Calculated properties

| Compound | System | Functional | Remark | Ground-state intrinsic atomic orbital (IAO) charge on the carbon atom [e] |
|---|---|---|---|---|
| SiO2/4H-SiC (polar faces, model 3) | C atom (bonded to 1 P at 1.81 Å and 3 Si at 1.89 to 2.03 Å; bonded to the added P; 1.3 Å into the 4H-SiC from the interface at the Si face (0001) of 4H-SiC) at a Si dangling bond (backed by three C) with P in place of the Si (charge +1; spin moment 1 μB; 0.8 Å into the 4H-SiC from the interface at the Si face (0001) of 4H-SiC) in a stack | hybrid DFT (HSE06) | one small model of the interface | -0.94 |